{"compound": "SiO2/Si(001) stack compressed biaxially by 1.5%", "system": "Si atom (bonded to 3 Si at 2.36 to 2.38 Å; 0.0 Å from the defect's centre; 0.5 Å into the Si from the interface) at a Si dangling bond (backed by three Si) (charge -1; 0.5 Å into the Si from the interface) in a stack", "method": "PBEsol ΔSCF on HSE06 geometries", "remark": "atoms' shifts narrowly missed their lab check; one small model of the interface; the frozen core made Si's shifts 12% too large in test molecules", "ΔE_B(Si 2p) referenced to the mean E_B inside the Si without the defect [eV]": -1.18, "Si 2p initial-state shift with respect to the average binding energy in the interior of the silicon without the defect [eV]": -1.10, "total minus initial-state Si 2p binding energy shift, both relative to the interior average of the defect-free Si [eV]": -0.08}
{"compound": "HfO2/SiO2 on strained Si0.75Ge0.25(001) lattice-matched in plane to Si", "system": "Si atom (bonded to 3 Si at 2.36 to 2.38 Å and 1 Ge at 2.42 Å; 5.6 Å from the defect's centre; 1.7 Å into the Si0.75Ge0.25 from the Si0.75Ge0.25/SiO2 interface at the channel's upper face) at interstitial H (charge 0; spin moment 1 μB; 1.4 Å into the amorphous SiO2 from the Si0.75Ge0.25/SiO2 interface at the channel's upper face) in a stack", "method": "PBEsol ΔSCF on HSE06 geometries", "remark": "atoms' shifts narrowly missed their lab check; one small model of the interface; the alloy is an ordered stand-in; the mean of any spin-split line; the frozen core made Si's shifts 12% too large in test molecules", "Si 2p binding energy shift referenced to the average in the interior of defect-free Si0.75Ge0.25 [eV]": -0.09}